DFT results

| Crystal | Space group | Theory | Depth of the n-type pinning level below the bottom of the conduction band [eV] | p-type Fermi level limit above E_v [eV] |
|---|---|---|---|---|
| chalcopyrite CuAlS2 | I-42d | the study of doping limits (r²SCAN, against HSE06's band edges) | 1.48 | -0.28 |